Calculated properties

Ag4TiSe4 (I-42m)
functional: PET-OMAD-S+D3(BJ) (machine-learned potential)
elastic constant C11: 88.26 GPa
elastic constant C12: 55.16 GPa
elastic constant C13: 53.56 GPa
elastic constant C33: 67.12 GPa
elastic constant C44: -3.16 GPa

Cs<sub>2</sub>LiSb (F-43m, #216)
functional: PBEsol
remark: doubtful: the cell is unstable against strain in DFT
elastic constant C11: 28.16 GPa
elastic constant C12: 11.00 GPa
elastic constant C44: -16.79 GPa

Na<sub>2</sub>TeI<sub>6</sub> (P-31m, #162)
functional: MACE-MPA-0+D3(BJ) (machine-learned potential)
elastic constant C11: 17.74 GPa
elastic constant C12: 6.64 GPa
elastic constant C13: 2.16 GPa
elastic constant C33: 9.54 GPa
elastic constant C44: 0.58 GPa

MgAu<sub>2</sub>Sn (P4/mmm, #123)
functional: PET-OMAD-S (machine-learned potential)
elastic constant C11: 108.3 GPa
elastic constant C12: 58.84 GPa
elastic constant C13: 86.37 GPa
elastic constant C33: 113.1 GPa
elastic constant C44: 18.51 GPa

TiRh2Al (P4/mmm)
functional: HSEsol
remark: doubtful: the cell is unstable against strain in DFT
elastic constant C11: 234.3 GPa
elastic constant C12: 293.6 GPa
elastic constant C13: 142.8 GPa
elastic constant C33: 414.6 GPa
elastic constant C44: 91.65 GPa

CoPt (P4/nmm)
functional: SevenNet-0 (machine-learned potential)
elastic constant C11: 309.0 GPa
elastic constant C12: 85.32 GPa
elastic constant C13: 151.7 GPa
elastic constant C33: 194.4 GPa
elastic constant C44: -11.49 GPa

As<sub>2</sub>O<sub>2</sub>Se (I4/mmm, #139)
functional: MACE-MPA-0 (machine-learned potential)
elastic constant C11: 148.6 GPa
elastic constant C12: 127.0 GPa
elastic constant C13: 39.93 GPa
elastic constant C33: 116.4 GPa
elastic constant C44: -2.43 GPa

KCa<sub>4</sub>Sb<sub>3</sub> (P4/mmm, #123)
functional: MACE-MPA-0 (machine-learned potential)
elastic constant C11: 36.51 GPa
elastic constant C12: 12.07 GPa
elastic constant C13: 8.29 GPa
elastic constant C33: 31.86 GPa
elastic constant C44: -9.03 GPa

K3SbS3 (R3m)
functional: SevenNet-0 (machine-learned potential)
elastic constant C11: 10.10 GPa
elastic constant C12: 5.49 GPa
elastic constant C13: 14.13 GPa
elastic constant C33: 29.34 GPa
elastic constant C44: 3.47 GPa

CsRb<sub>2</sub>PF<sub>6</sub> (R3, #146)
functional: PBEsol
elastic constant C11: 20.00 GPa
elastic constant C12: 21.53 GPa
elastic constant C13: 7.88 GPa
elastic constant C33: 19.18 GPa
elastic constant C44: 4.33 GPa

CuCoPd2As2 (P-4m2)
functional: PBEsol
remark: doubtful: the cell is unstable against strain in DFT
elastic constant C11: 188.1 GPa
elastic constant C12: 143.0 GPa
elastic constant C13: 145.3 GPa
elastic constant C33: 251.7 GPa
elastic constant C44: -81.03 GPa

MgK₂SiTe₄ (I4̄, No. 82)
functional: PBEsol
remark: doubtful: the cell is unstable against strain in DFT
elastic constant C11: 43.06 GPa
elastic constant C12: 15.59 GPa
elastic constant C13: 12.97 GPa
elastic constant C33: 17.12 GPa
elastic constant C44: 7.23 GPa